First-principles data

[r2SCAN+rVV10] Cs2S (100) on a ZnO (11-20) substrate: work of separation = 0.660 J/m², shortest distance across = 2.19 Å, interface dipole = -2.27 eV
[r2SCAN+rVV10 with HSE06 band edges] Ag2ZnSnS4 (110) with a hexagonal C (0001) overlayer (remark: this method failed a lab check: a barrier's change between two metals on one substrate): electron barrier = -0.117 eV, hole barrier = 1.44 eV